Computed values

According to RPBE on rescaled r²SCAN geometries, a free-standing (111) slab, 0.38 nm thick, of TaN (No. 225) (3-layer slab, Ta-terminated on both sides) (remark: not checked against measurements) has a per-atom excess energy E_exc vs. bulk (0 K, extra atoms vs. Ta metal) of 0.728 eV per atom and a 0 K surface excess energy per nominal area with a metallic Ta reservoir for off-stoichiometric atoms of 2.05 J m-2.
At the PBEsol on rescaled r²SCAN geometries level, a free-standing 0.93 nm diameter [110] nanowire of TiAl (P4/mmm) (indices of the four-atom cell, 12 atoms per repeat, as Al6Ti6) (remark: not checked against measurements) shows an energy ΔE above the bulk crystalline phase (T = 0 K) of 0.939 eV per atom and a (E − E_bulk)/A at 0 K (A the nominal surface area) of 2.21 J m-2.